{"compound": "MgHgS2", "space_group": "R-3m", "method": "DFT-PBEsol", "elastic constant C44 [GPa]": -0.50}
{"compound": "Cu2GeSeTe2", "space_group": "Cmc2_1", "method": "DFT (LDA)", "density of states within about 0.4 eV of the Fermi level [states/eV per atom]": 0.344}
{"compound": "Zn4YLa3Ca4", "space_group": "Cm", "method": "DFT (LDA)", "remark": "doubtful: it includes the strain energy of another functional's geometry", "formation energy [eV per atom]": -0.13}
{"compound": "Ba2SnS3", "space_group": "C2/c", "method": "optB86b-vdW", "mean electron effective mass [electron masses]": 0.71}
{"compound": "SrBaNa2As2", "space_group": "P-4m2", "method": "HISS", "elastic constant C13 [GPa]": 15.69, "elastic constant C33 [GPa]": 59.03, "elastic constant C44 [GPa]": 10.65, "Poisson's ratio (Hill average)": 0.291, "longitudinal speed of sound in a polycrystal [km/s]": 3.751, "transverse speed of sound in a polycrystal [km/s]": 2.037}
{"compound": "NbTiC2", "space_group": "P-6m2", "method": "MACE-MPA-0 (machine-learned potential)", "shear modulus (Hill average) [GPa]": 92.46, "Young's modulus (Hill average) [GPa]": 243.6, "elastic constant C11 [GPa]": 313.7, "elastic constant C12 [GPa]": 224.4, "elastic constant C13 [GPa]": 103.8, "elastic constant C33 [GPa]": 515.7}
{"compound": "AgCuB2O4", "space_group": "C2", "method": "r2SCAN+rVV10", "mean electron effective mass [electron masses]": 0.85}
{"compound": "TiZrSb", "space_group": "P4/nmm", "method": "r2SCAN+D3(BJ)-ATM", "volume [Å³ per atom]": 20.3}
{"compound": "Sn3AuSr", "space_group": "I4mm", "method": "DFT-PBEsol", "density of states within about 0.2 eV of the Fermi level [states/eV per atom]": 0.299, "elastic constant C11 [GPa]": 53.35, "elastic constant C12 [GPa]": 68.03, "elastic constant C13 [GPa]": 51.10, "elastic constant C33 [GPa]": 77.04, "elastic constant C44 [GPa]": 11.30}
{"compound": "ScIn2SbTe6", "space_group": "Pm", "method": "rev-vdW-DF2", "remark": "doubtful: it includes the strain energy of another functional's geometry", "formation energy [eV per atom]": -0.45}
{"compound": "ilmenite-type ZnGeO3", "space_group": "R-3", "method": "LAK", "volume [Å³ per atom]": 10.2}
{"compound": "Mg2CuAu4", "space_group": "I4/mmm", "method": "DFT-HSE06", "formation energy [eV per atom]": -0.33}